DFT results

PBE0-D3(BJ)//ωB97X-D3(BJ) gives the pre-reaction complex of the gas-phase protolysis WO(CH3O)F3 + CH3OH → WO(CH3O)2F2 + HF (singlet state) (remark: not checked against measurements) an enthalpy at 298 K relative to the separated reactants of -72.4 kJ/mol.